α-GeSe (Pnma), Re substituting for Ge (Re(Ge)) by DD-RSH-CAM (remark: this charge state isn't settled) → minimum Re–Se interatomic distance in charge state +1 2.50 angstrom, distance of the Re atom from the lattice site, charge +1 0.91 angstrom, minimum Re–Se interatomic distance in charge state 0 2.51 angstrom, distance of the Re atom from the lattice site, charge 0 1.00 angstrom, minimum Re–Ge interatomic distance in charge state -1 2.49 angstrom, distance of the Re atom from the lattice site, charge -1 0.99 angstrom
Si4O5N2 on Si(001), Si atom (bonded to 1 H at 1.50 Å and 3 Si at 2.36 to 2.43 Å; bonded to the added H; 0.8 Å into the Si from the interface) at an O vacancy with added H (charge +1; 0.1 Å into the Si from the interface) in a stack by PBEsol ΔSCF on HSE06 geometries (remark: atoms' shifts narrowly missed their lab check; one small model of the interface; the frozen core made Si's shifts 12% too large in test molecules) → ΔEB(Si 2p) referenced to the mean EB inside the Si without the defect 0.61 eV, Si 2p binding energy shift due to initial-state effects, relative to the line averaged over the silicon interior before the defect is introduced 0.40 eV, total minus initial-state Si 2p binding energy shift, both relative to the interior average of the defect-free Si 0.21 eV
otherwise clean silicon(001)-2×1 with a top layer of germanium, band of the bend of SiH bonded to two Ge and Si (one mode per cell) at the reacting site after the step SiH2* → SiH* + H* (bridging neighbouring atoms of two dimers in one row (Ge and Ge)), cell covering 2.4 square nanometres by r2SCAN+rVV10 (remark: not checked against measurements; the product may have lower forms) → out-of-plane IR intensity per cell 0.0 km/mol
non-crystalline SiO2 of normal mass density from a bond-switching simulation, reaction Si-O + H2 → Si-H + H-O of one molecule with one Si-O bond, min. found across such bonds by r2SCAN on r2SCAN+rVV10 geometries (remark: barely checked against measurements; the glass is a bond-switching model; probably about 0.2 eV too low, to judge by coupled cluster on molecules; the attacked bond doesn't fully break) → ΔE‡ (relative to the separated gas molecule and glass) 1.95 eV
bare anatase TiO2(101), O atom (bonded to C, and to Ti of the surface; accepting an H bond from O) of intact adsorbed acetylacetone (enol), coverage 0.86 per nm² by r2SCAN+rVV10 → d_O-C 1.27 angstrom, length of the O-Ti bond to the substrate 2.19 angstrom, H···A hydrogen-bond length (accepted from O) 1.60 angstrom, height h above the top non-H atom of the adsorbate-free slab 1.3 angstrom
interstitial O at the Σ5 (210)[001] symmetric tilt grain boundary in L12 Al3Sc, 1 solute atom per 1.12 nm² by DFT-PBEsol (remark: not checked against measurements) → ΔW_sep per solute atom (Rice-Wang), solute at the most stable site of either fracture surface, negative for embrittlement -0.89 eV
amorphous InGaZnO4 (cooled at 3 K/ps), In atom (bonded to 5 O; 3.64 Å from the defect) at interstitial H (charge +1; as a hydroxyl; nearest metals Zn at 2.3 Å, Zn at 2.4 Å, Zn at 2.5 Å, Ga at 2.6 Å and In at 2.9 Å) by HSE06 on r2SCAN geometries (remark: such values missed their lab check, which had only other elements; a learned potential made the glass; includes a lasting rearrangement of the glass) → quadrupole coupling constant C_Q of ¹¹⁵In -268 MHz
AlN, Mg-B pair (Mg(Al)–B(Al)), charge +1, spin 1, about Cs symmetry, nucleus: N with 3 Al at 1.89 to 1.92 Å, with the most spin by DFT-HSE06 → isotropic ¹⁴N hfcc 12.6 MHz, ¹⁴N anisotropic hyperfine constant b (A∥ = a + 2b) 18.5 MHz, ¹⁴N nuclear quadrupole coupling constant 5.71 MHz, nuclear quadrupole coupling asymmetry η 0.06, net unpaired spin inside the atomic Voronoi polyhedron 0.818 electrons, site-projected net spin of s character (PAW sphere) 0.019 electrons
Ga on Hf's site near the interface of amorphous HfO2 on amorphous InGa3Zn2O8, 5.8 Å into the amorphous HfO2 from interface 2, at a site bonded to 7 O by HISS (remark: one site in one model; includes a wider rearrangement of the stack; involves a charge at which the stack's own anions bond to each other; the same calculation in HSE06 missed its lab check) → spacing of the (q/q−1) and (q+1/q) charge transition levels, U_eff = ε(q/q−1) − ε(q+1/q), at q = 0 -1.76 eV
bare β-Ga2O3 (010) surface, Cl atom (in ClMoO2; bonded to Mo, and to Ga of the surface) of reacted MoO2Cl2 (split into ClMoO2 (on Ga and O) and Cl (on Ga)), coverage = 0.73/nm2 by r2SCAN ΔSCF on r2SCAN+rVV10 geometries (remark: not checked against measurements; the surface is metastable, as it has a lower form; other products may be lower) → Cl 2p3/2 binding energy shift relative to Cl bonded to Mo in gas-phase MoO2Cl2 -1.54 eV, initial-state component of the Cl 2p3/2 binding energy shift with respect to Cl bound to Mo in gaseous MoO2Cl2 -0.43 eV, final-state contribution to the Cl 2p3/2 core-level shift relative to Cl bonded to Mo in gas-phase MoO2Cl2 -1.11 eV
tetragonal NbAl3 (I4/mmm), D0₂₂ type, tensile loading along [100] superimposed on 4 GPa hydrostatic pressure held fixed, remaining stresses relaxed, stress and strain referred to the pressurized reference state by DFT-r2SCAN → bond distance r_Nb–Al (bond with the largest elongation, ε_tensile = 12.5%) 3.020 angstrom
gaseous Zn(Me-amd), name: (N,N'-dimethylacetamidinato)zinc by binary-encounter-Bethe (BEB) theory on G0W0 levels//ωB97X-D3(BJ) (remark: not checked against measurements) → electron energy at which the ionization cross section peaks 78 eV
gaseous PdCp(OH), name: (cyclopentadienyl)(hydroxo)palladium by CCSD(T)//ωB97X-D3(BJ) (remark: not checked against measurements; a ground state's spin is unsure; spin-contaminated) → vertical ionization energy 7.63 eV
substitutional Nb at the Ir site 4.4 Å below the Al/Ir-terminated IrAl(110) surface by rev-vdW-DF2 (remark: this method missed its lab check on pure metals) → energy to replace one iridium atom with niobium using the elemental solids as reservoirs 2.65 eV
dissociation of adsorbed SiH3Cl into SiH3* and Cl* on Si-terminated MoSi2(112) (tetragonal phase) bearing 1.8 C6H6 per nm², 1.65 nm² of surface per periodic cell by optB88-vdW//rev-vdW-DF2 (remark: the same calculation in rev-vdW-DF2 missed its lab check on clean surfaces' barriers; the clean surface's cell may differ in width) → transition-state energy relative to that on the clean surface, both referenced to the gas phase 0.15 eV
amorphous In-Zn oxide (In:Zn = 5:1), In atom (bonded to 5 O; 2.71 Å from the defect) at an O vacancy (charge +2; the missing O was bonded to 3 In; nearest metals In at 2.1 Å, In at 2.1 Å, In at 2.7 Å, Zn at 3.0 Å and In at 3.8 Å) by DFT-r2SCAN (remark: such values missed their lab check, which had only other elements; a learned potential made the glass) → quadrupole coupling constant C_Q of ¹¹⁵In -318 MHz, asymmetry parameter of the nuclear quadrupole interaction 0.84
hexagonal La2O3 (P-3m1), Sr-Hf pair (Sr(La)–Hf(La)), charge 0, on the O site with 4 La at 2.37 to 2.45 Å, atom: O with 1 Hf at 2.14 Å, 3 La at 2.58 to 2.81 Å and 1 Sr at 2.91 Å, 2.1 Å from the defect by PBEsol ΔSCF on r2SCAN geometries (remark: such values missed their lab check) → O 1s XPS chemical shift vs. the equivalent site in the defect-free crystal 0.38 eV, O 1s core-level shift with respect to the site-averaged pristine bulk value 0.12 eV
amorphous GaZnO_x (Ga/Zn = 5/1), Ga atom (neighbours O at 1.88, 1.90, 1.94 and 1.97 Å; H at 1.74 Å; nearest metal Ga at 2.93 Å; 1.74 Å from the defect) at an O vacancy holding two H (charge 0; as two H on metals; the missing O was bonded to 3 Ga; nearest metals Ga at 1.7 Å, Ga at 1.9 Å, Ga at 2.1 Å, Zn at 2.9 Å and Ga at 3.0 Å) by DFT-r2SCAN (remark: such values missed their lab check; a learned potential made the glass) → ⁷¹Ga quadrupolar coupling constant C_Q 21.8 MHz, asymmetry parameter of the nuclear quadrupole interaction 0.40
HfO2 (Pca21), Si on Hf's site next to a vacancy of O, charge -1, spin 1/2, on the O site with 3 Hf at a mean 2.10 Å, about C1 symmetry, nucleus: O with 3 Hf at 2.02 to 2.09 Å, 3.05 Å from the atom with the most spin by DD-PBE0 on HSE06 geometries (remark: the electron may be partly the host's own; the sign means little, as η is near 1) → quadrupolar coupling constant χ of oxygen-17 -0.90 MHz
reaction of SiBr4 with H2O2 to form SiBr3OOH and HBr in the gas phase by PBE0-D3(BJ)//ωB97X-D3(BJ) (remark: the same calculation in ωB97M-V missed its lab check on activation energies) → activation enthalpy ΔH‡ at 298 K for the singlet pathway from isolated reactants 82.1 kJ/mol
near-interface hydrogen interstitial in a-HfO2/ML-WSe2, distance to interface 1 = 5.3 Å, in a-HfO2, CN(O) = 1 at q = +1, CN(Hf) = 3 at q = -1 by HSE06+D3(BJ) (remark: one site in one model; one charge is only metastable; its depth differs with its charge; this method missed its lab check) → E(+1/0) − Ev, 1L-WSe2 3.27 eV, E_CBM(monolayer WSe2) − ε(+1/0) -1.52 eV, ε(+1/0) − E_VBM, a-HfO2 5.61 eV, EC − Et (+1/0, a-HfO2) -0.06 eV
alpha-Al2O3 (R-3c), Tc on Al's site, charge +2, spin 1, about C1 symmetry, nucleus: Al with 6 O at 1.79 to 2.12 Å, 2.88 Å from the atom with the most spin by DFT-HSE06 (remark: the isotropic part lacks core polarization) → smallest-magnitude principal component of A(²⁷Al) 5.74 MHz, aluminum-27 A-tensor principal value ranked second by magnitude 5.85 MHz, largest-magnitude principal component of A(²⁷Al) 8.84 MHz
an adlayer of Cp on Al/Cu-terminated θ-CuAl2(101), 1.88 nm² cell by rev-vdW-DF2 (remark: lies above a mixture of thinner and denser layers in rev-vdW-DF2) → work function for an areal density of 2.7 adsorbates per nm² 4.09 eV, q_Bader per adsorbate (average, 2.7 nm⁻²) -0.64 e
one He atom on free-standing monolayer h-BN with a 16-atom hole (four rings, fused as in pyrene) whose 10 rim atoms each carry one H, the relaxed defect's two sides differ, and one is called the upper by RPBE-D3(0) on r2SCAN+rVV10 geometries (remark: r2SCAN+rVV10 missed its lab check on the few such cases measured) → adsorption energy E_ads (upper-face physisorbed state, negative if bound) -0.038 eV
HfZrO4 (Pc), Y-Al pair (Y(Hf)–Al(Zr)), polar orthorhombic phase, Hf and Zr in alternate (001) planes, charge -1, spin 1/2, about C1 symmetry, nucleus: O with 1 Al at 2.00 Å, 1 Zr at 2.06 Å and 1 Hf at 2.17 Å, 2.47 Å from the atom with the most spin by DFT-HSE06 (remark: this charge is never the stable one) → atomic p spin population ρp (PAW sphere) 0.085 electrons
additional B atom in a-Ti60Ni40, in one cell, at the highest saddle of the easiest endless path, with nearby atoms Ni 1.88, Ni 1.93, Ti 2.17, Ti 2.23, Ti 2.25, Ti 2.41 Å away by DFT-r2SCAN (remark: a learned potential made the glass) → Bader effective charge of B -1.07 e, B partial volume (approx.) 9.6 Å^3, change in the cell's magnetic moment on adding B -0.70 μ_B, max. host atom displacement (Ni moves most) 0.69 angstrom
4H-SiC, vacancy-S pair (V(C)–S(C)), 4H polytype, charge +1, spin 1/2, on the hexagonal site of C and the quasi-cubic site of C, about Cs symmetry, nucleus: Si with 4 C at 1.88 to 1.91 Å, 3.1 Å from the atom with the most spin, mean of 2 alike by PBEsol on HSE06 geometries → net unpaired spin inside the atomic Voronoi polyhedron 0.007 electrons
amorphous InZnO_x (In/Zn = 1/2), Zn atom (bonded to 4 O at 1.95 to 2.02 Å) (the lower in coupling of 2 such), pristine, quenched model 7 by LAK on r2SCAN geometries (remark: such values missed their lab check; a learned potential made the glass) → QCC C_Q for Zn-67 -12.1 MHz
amorphous In-Ga oxide (In:Ga = 1:2), Ga atom (bonded to 4 O; to 5 O without the defect; 2.81 Å from the defect) at interstitial H (charge -1; as a hydroxyl; nearest metals Ga at 2.4 Å, In at 2.7 Å, Ga at 2.8 Å, Ga at 3.1 Å and Ga at 3.2 Å) by LAK on r2SCAN geometries (remark: such values missed their lab check; a learned potential made the glass; metals trap two of the electrons, and in HSE06 such forms are almost never as stable as charge +1; includes a lasting rearrangement of the glass) → ⁷¹Ga quadrupolar coupling constant C_Q 13.7 MHz
ZnO, Ir substituting for Zn (Ir(Zn)), charge +2, spin 1/2, about Cs symmetry, nucleus: Ir with 5 O at 1.92 to 2.07 Å, part of the defect and with the most spin by DD-PBE0 on HSE06 geometries (remark: transition-metal guests' couplings missed their lab check; sensitive to the k-mesh; rough, as it's sensitive to the k-mesh; the orbital term is left out, and may be large; the isotropic part lacks core polarization) → anisotropic ¹⁹³Ir hyperfine constant b (A∥ = a + 2b) -23.0 MHz
Ta_Zn-doped Zn2SnO4 (P4122) at 12.5% site fraction, 3.1×10²¹ Ta/cm³, neutral dopants periodically arranged on sites of symmetry 1 with 6-fold oxygen coordination, undoped lattice constants from r2SCAN, SOC omitted by HSE06 on r2SCAN geometries (remark: not checked against measurements) → dopant-induced shift ΔE of the lowest-lying sublevel of the majority-spin valence-band edge -0.234 eV, spectral weight (SW) of the lowest-energy majority-spin level arising from VBM splitting 11 %, shift of the second-lowest majority-spin VBM-derived level upon doping -0.098 eV, spectral weight of the second-lowest-energy component of the split valence band maximum in the majority-spin channel 7 %, shift on doping of the third-lowest level into which the valence band edge splits, majority spin -0.046 eV, majority-spin spectral weight of the third-lowest split valence-band-edge level 44 %
B(ads) on the Al-terminated (100) face of NiAl, 1.5 B atoms per nm², energetically preferred site by rev-vdW-DF2 → Δr_max (host atoms) 0.20 angstrom, host strain energy E_strain 0.18 eV